Simulation summary

Q: What does RPBE on r2SCAN+rVV10 geometries give for one Sr atom on an unsupported 1H-MoS2 monolayer in which a single Mo is replaced with Nb (remark: the same calculation in r2SCAN+rVV10 missed its lab check)?
A: The E_ads at the most favorable site, referenced to the isolated atom, positive for binding is 2.50 eV, the transition-state energy for penetration relative to the free atom is 7.12 eV, the most favourable site energy, adatom on the perfect sheet taken as zero is -1.80 eV and the transition-state energy for passing through the sheet, relative to an adatom on the pristine sheet is 7.82 eV.

Q: What does PBEsol on HSE06 geometries give for the point defect Y_Si in β-Si3N4 (charge -2, spin 1/2, about Cs symmetry, nucleus: Si with 4 N at 1.72 to 1.73 Å, 7.54 Å from the atom with the most spin) (remark: this charge is never the stable one; the isotropic part lacks core polarization)?
A: The ²⁹Si isotropic hf coupling (Axx + Ayy + Azz)/3 is -14.7 MHz and the anisotropic ²⁹Si hyperfine constant b (A∥ = a + 2b) is -0.62 MHz.

Task: estimate the PBE0-D3(BJ) on r2SCAN+rVV10 geometries result for the reaction Al-O + HCl → Al-Cl + H-O of one molecule with one Al-O bond in glassy LaAlO3 (at one 1.74 Å bond picked for a low transition state and for a low product, with the attacked Al bonded to 4 O, and the leaving O to 2 Al and 1 La at angles of 121° and 143° to the bond) (remark: the same calculation in r2SCAN+rVV10 missed its lab check on reaction energies; a learned potential made the glass; other bonds change too; the search is unsure in glasses with a metal; the molecule splits at another bond first; the attacked bond doesn't fully break).
Answer: overall reaction energy from the free gas molecule and guest-free glass to the product (negative if downhill) -1.53 eV

Task: estimate the PBEsol result for Ni in the symmetric tilt Σ3(112)/[1-10] GB of fcc Rh (area per solute atom of 0.71 nm²) (remark: only its sign in r2SCAN was checked against measurements).
Answer: solute-induced change in the work of separation per solute atom in the Rice-Wang model, lowest-energy site on either fracture surface (negative = embrittling) -0.14 eV

Task: estimate the r2SCAN result for a Zn atom (bonded to 4 O; 3.20 Å from the defect) at interstitial H (charge +1; as a hydroxyl; nearest metals Ga at 2.4 Å, Zn at 2.6 Å, Zn at 2.6 Å, Ga at 2.6 Å and Zn at 2.7 Å) in amorphous Ga-Zn oxide (Ga:Zn = 1:1) (remark: such values missed their lab check; a learned potential made the glass).
Answer: ⁶⁷Zn C_Q 22.0 MHz and EFG asymmetry parameter η 0.40

Task: estimate the DD-RSH-CAM result for the point defect Re_Nb in rhombohedral NbLiO3 (space group R3c, rhombohedral).
Answer: free-to-bound emission linewidth at 300 K (hole capture in charge state +1) 0.77 eV

Task: estimate the HSE06 result for an O vacancy near the Al2O3/As-terminated In0.5Ga0.5As(001) interface (1.8 Å into the amorphous Al2O3 from interface 1, the upper As-terminated (001) face of In0.5Ga0.5As against Al2O3, at a site bonded to 4 Al, Fermi level at the VBM of In0.5Ga0.5As, against O2 molecules) (remark: one site in one model; the carrier is trapped on other atoms nearby; not checked against measurements).
Answer: defect formation energy in charge state +1 6.52 eV

Q: What does LAK on r2SCAN geometries give for an O atom (bonded to 2 Ga and 1 Zn at 1.88 to 1.95 Å) in a-Ga-Zn-O (cation ratio Ga:Zn = 1:2) (quenched sample no. 5, free of defects) (remark: such values missed their lab check; a learned potential made the glass)?
A: The electric quadrupole coupling constant C_Q of the O-17 nucleus is 4.59 MHz.

Task: estimate the r2SCAN result for one F atom captured by the V monovacancy in V2N (space group P-31m, trigonal) (F coordination: 3 V + 1 N).
Answer: closest F-V contact 1.98 Å, closest F-N contact 2.29 Å and off-center displacement of F from the vacancy at the nearest ideal V site 1.23 Å

Q: What does PBEsol ΔSCF on r2SCAN+rVV10 geometries give for a C atom (in C4H10AlO; bonded to H, O and 2 C) of reacted AlMe2(OiPr) (split into C4H10AlO (on Ge and Si) and CH3 (on Si)) on uncovered (100) face of Si0.5Ge0.5, reconstructed into asymmetric dimers with primitive (2×2) periodicity (adsorbed at a surface density of 0.82 × 10¹⁴ per cm²) (remark: not checked against measurements; one random arrangement of the alloy; other products may be lower; less sure, as electrons probably drifted into a level that the hole pulls down)?
A: The chemical shift of the C 1s binding energy against C with H, O and 2 C neighbours in a free dimethylaluminium isopropoxide (DMAI) molecule is 0.12 eV.

Task: estimate the RPBE//r2SCAN+rVV10 result for the ligand transfer F* + Al(C2H5)3 → C2H5* + AlF(C2H5)2, which hands C2H5 to a top Al atom (originally bonded to 6 F) on α-AlF3(01-12) at its sixfold site (1.92 nm² cell) (remark: not checked against measurements; the product has a lower form).
Answer: ΔEr from isolated reactants to desorbed products 1.23 eV and ΔE_des of the gaseous product 0.67 eV

Q: What does r2SCAN give for substitutional Mn on the Cu sublattice at the Al-terminated θ-CuAl2(001)/TiN(001) coincidence interface (solute on an Cu site 2.2 Å from the interface, one per 0.72 nm², 1:4 cell match, 0° rotation, TiN strain 0.3% and 0.3%) (remark: not checked against measurements; an idealized interface, with no sites tried inside the TiN)?
A: The solute segregation energy, referenced to a substitutional site in bulk CuAl2 (negative values favour segregation) is -0.40 eV.

Q: What does HSE06 ΔSCF on r2SCAN geometries give for a Ga atom (neighbours O at 1.83, 1.85 and 1.90 Å; H at 1.57 Å; nearest metal Ga at 3.04 Å; 1.57 Å from the defect) at an O vacancy holding one H (charge -1; as H on metal; the missing O was bonded to 2 In and 2 Ga; nearest metals In at 1.9 Å, Ga at 1.9 Å, Ga at 2.1 Å, In at 2.6 Å and Ga at 3.5 Å) in a-In-Ga-O (cation ratio In:Ga = 2:1) (remark: not checked against measurements; a learned potential made the glass; metals trap two of the electrons, and in HSE06 such forms are almost never as stable as charge +1; without the cell's charged background, about 0.2 eV higher per unit of positive charge)?
A: The Ga 2p core-level shift (CLS) from the mean Ga binding energy in the pristine film is 0.18 eV.

Q: What does HSE06 on r2SCAN geometries give for BAs (F-43m) with Si on 6.25% of the As sites (2.3×10²¹ cm⁻³) (periodic array of neutral dopants, at the undoped r2SCAN lattice, no spin-orbit coupling) (remark: not checked against measurements)?
A: The Fermi-surface band velocity as a fraction of the undoped band's, corrected for folding by the dopant superlattice is 1, the fraction of spectral weight remaining in the unfolded band at the Fermi surface (FS) is 90 %, the silicon admixture in the band at the Fermi energy is 5.8 % and the fraction of the band on the replaced host atom prior to doping, at the Fermi surface is 3.4 %.

Q: What does HSE06 give for an N dangling bond (backed by three Ga) with added H near the interface of Si3N4 on the polar faces of GaN (1.1 Å into the GaN from interface 2, the N face, (000-1), of GaN against Si3N4) (remark: one site in one model)?
A: The net spin magnetic moment in charge state 0 is 0.00 Bohr magnetons.

Q: What does r2SCAN on HSE06 geometries give for Re on Al's site in wurtzite AlN (space group P63mc) (charge +3, spin 1/2, about Cs symmetry, nucleus: Al with 4 N at 1.85 to 1.99 Å, 3.13 Å from the atom with the most spin) (remark: the isotropic part lacks core polarization)?
A: The isotropic hyperfine parameter a for ²⁷Al is 30.5 MHz and the ²⁷Al anisotropic hyperfine constant b (A∥ = a + 2b) is 2.98 MHz.

Task: estimate the r2SCAN+rVV10 result for the reaction Na-O + H2 → Na-H + H-O of one molecule with one Na-O bond in amorphous Na2Si2O5 (at one 2.24 Å bond picked as typical, with the attacked Na bonded to 5 O, and the leaving O to 1 Si and 3 Na at angles of 86°, 116° and 120° to the bond) (remark: barely checked against measurements; a learned potential made the glass; other bonds change too; probably about 0.2 eV too low, to judge by coupled cluster on molecules; the search is unsure in glasses with a metal; the attacked bond doesn't fully break).
Answer: ETS − E(lowest state of the molecule beside the bond) 0.77 eV

Q: What does r2SCAN ΔSCF on r2SCAN+rVV10 geometries give for a C atom (bonded to 3 H and N; one of 8 alike) of intact adsorbed Hf(NMe2)4 on surface-hydroxylated anatase TiO2(001) (4.7 OH_t/nm²) (adsorbed at a surface density of 0.78 × 10¹⁴ per cm²) (remark: its lab check passed, but had no case like this; the real surface's full reconstruction is left out; at best metastable, as a reacted form is lower)?
A: The C 1s binding energy (referenced to the vacuum level of the adsorbate-free surface, calibrated to one measured line) is 290.83 eV.

Q: What does r2SCAN give for a V_As-Te_As pair in CuAu-type GaInAs2 (ordered model with indium and gallium on alternate (001) planes (actual alloy mostly disordered), defect charge 0)?
A: The Bader atomic charge at a single As site (distance to defect centre: 5.0 Å) is -0.70 e, the average net Bader charge of 2 arsenic atoms at a distance of 5.4 Å from the defect centre is -0.68 e and the average net Bader charge of 2 arsenic atoms at a distance of 5.6 Å from the defect centre is -0.68 e.

Q: What does r2SCAN give for Rh at the [1-10] Σ11 (332) symmetric tilt grain boundary in bcc Mo (solute swapped for a Mo atom 0.7 Å from the plane of the boundary, one per 0.93 nm² of boundary area) (remark: this method missed its lab check)?
A: The energy change on moving the solute from a substitutional site in bulk Mo to the segregation site is -1.63 eV.

Q: What does rev-vdW-DF2 give for the band of the Ga-O stretch of O bonded to Ga, In and Sn (mixed with the Sn-O stretch of O bonded to Ga, In and Sn; one mode per cell) at the reacting site before the step O-SnMe3* + H2O → O-SnMe2(OH)* + CH4 (earlier: SnMe4 binds at O-H and loses Me as CH4) on a-InGaZnO4 with 6.9 surface OH sites per nm² (in-plane cell area of 1.2 nm²) (remark: one small patch, and a learned potential made the glass)?
A: The mean length of the bonds involved in the stretch is 1.862 Å.

Task: estimate the HSE06 result for an O vacancy with 2 N in place of 2 O beside it near the interface of HfO2 on Si(001) (0.3 Å from the upper (001) face of Si, interface 1, into amorphous HfO2) (remark: one site in one model; its rebonding leaves an atom further out short of a bond; this method missed its lab check).
Answer: isotropic Si-29 hyperfine coupling constant of the atom with the largest spin density, charge state -1 -298.3 MHz

Q: What does r2SCAN+rVV10//rev-vdW-DF2 give for WF6* on N(CH3)2-precovered Si-terminated t-WSi2(112) (3.2 N(CH3)2 per nm²) (in-plane cell area 1.24 nm²) (remark: the same calculation in rev-vdW-DF2 missed its lab check on clean surfaces)?
A: The adsorption energy E_ads (negative = bound) is -1.45 eV and the shift in adsorption energy vs. the clean surface (positive if weaker) is -0.01 eV.

Q: What does r2SCAN give for an O atom (bonded to 1 In and 2 Ga; 3.74 Å from the defect) at interstitial H (charge +1; as a hydroxyl; nearest metals In at 2.6 Å, In at 2.6 Å, In at 3.0 Å, In at 3.4 Å and In at 3.4 Å) in a-In-Ga-O (cation ratio In:Ga = 1:1) (remark: not checked against measurements; a learned potential made the glass; without the cell's charged background, about 0.2 eV higher per unit of positive charge; with the core hole its sign may differ)?
A: The O 1s BE shift (initial state only) vs. mean O BE of the defect-free film is -0.49 eV and the initial-state ΔBE(O 1s) vs. the same atom without the defect is -0.01 eV.

Q: What does r2SCAN give for interstitial O near the interface of amorphous SiO2 on amorphous InGaZnO4 (model 2) (4.0 Å into the amorphous InGaZnO4 from interface 2, bonded to 2 In + 1 Zn at charge +2, bonded to 2 In + 1 Zn at charge -2) (remark: one site in one model; a metastable level in HSE06; the glass itself may hold the carrier; the defect moves or rebonds away from this site; not converged with the cell's size; its depth differs with its charge; the same calculation in HSE06 missed its lab check)?
A: The ε(0/-1) − E_VBM, a-InGaZnO4 is 1.46 eV and the ε(-1/-2) − E_VBM, a-InGaZnO4 is 0.47 eV.

Task: estimate the r2SCAN+rVV10 result for the reaction O-W(NtBu)2(NMe2)* + H2S → O-W(NtBu)2(SH)* + HNMe2 (co-reactant's ligand exchange; following O-H* + W(NtBu)2(NMe2)2 → O-W(NtBu)2(NMe2)* + HNMe2; the grafted W is bonded to one O of the surface) on α-cristobalite SiO2(101) slab with 4.9 single Si–OH groups per square nanometer of surface (in-plane supercell area of 1.63 nm²) (remark: this method missed its lab check on barriers; a lower path may exist).
Answer: ΔE‡ relative to the adsorbed reactants 1.03 eV, ΔE‡ relative to separated reactants 0.52 eV and reverse barrier height measured from the adsorbed product state 1.38 eV

Q: What does LDA give for wurtzite GaN with Li on 4.17% of the cation sites and Ti on 8.33% of the cation sites (stress-free, one quasi-random Ga42Ti4Li2N48 cell, uniform polarization reversal through the layered hexagonal structure) (remark: not checked against measurements)?
A: The polarisation switching barrier is 364.5 meV per formula unit, the total energy change on polarization reversal with the dopant configuration frozen is -5.3 meV per formula unit and the spontaneous polarization Ps (half the switched charge along c) is 134.4 μC/cm2.

Task: estimate the r2SCAN on HSE06 geometries result for a H_i-F_O pair in HfSiO4 (space group I41/amd, tetragonal) (charge +1, spin 1/2, about C1 symmetry, nucleus: Si with 3 O at 1.60 to 1.61 Å and 1 F at 1.70 Å, 1.98 Å from the atom with the most spin) (remark: this charge is never the stable one; the isotropic part lacks core polarization).
Answer: ²⁹Si isotropic hf coupling (Axx + Ayy + Azz)/3 21.6 MHz and anisotropic ²⁹Si hyperfine constant b (A∥ = a + 2b) -3.38 MHz

Q: What does PW6B95-D3(BJ)//ωB97X-D3(BJ) give for the reactant complex of the gas-phase ligand exchange B(CH3)3 + Si(CH3)3(N(CH3)2) → B(CH3)2(N(CH3)2) + Si(CH3)4 (spin multiplicity 1) (remark: not checked against measurements)?
A: The relative enthalpy ΔH at 298 K (isolated reactants taken as zero) is -39.6 kJ mol⁻¹.

Task: estimate the PBEsol ΔSCF on r2SCAN+rVV10 geometries result for a C atom (bonded to H, 2 C and Zr; one of 5 alike) of intact adsorbed ZrCp(NMe2)3 on Ru(0001), with a quarter layer of O in hcp hollows (2×2) (coverage 0.99 per nm²) (remark: not checked against measurements).
Answer: core-level C 1s binding-energy shift (relative to C bonded to H, 2 C and Zr in gaseous ZrCp(NMe2)3, after adding the adsorbate-free surface's work function) 0.04 eV

Task: estimate the r2SCAN+rVV10//rev-vdW-DF2 result for surface decomposition of CH3N* to CH2N* + H* on the Al termination of Ni2Al3(10-11) (remark: the same calculation in rev-vdW-DF2 missed its lab check).
Answer: forward activation barrier from the adsorbed reactant 0.90 eV

Task: estimate the r2SCAN result for SiC (space group F-43m) (in tension along [210], other stresses relaxed).
Answer: ΔV/V0 at 15% tensile strain 9.9 %, ΔV/V0 at 17.5% tensile strain 11.5 %, ΔV/V0 at 20% tensile strain 13.0 %, ΔV/V0 at 22.5% tensile strain 14.4 %, ΔV/V0 at 25% tensile strain 15.4 % and ΔV/V0 at 27.5% tensile strain 16.3 %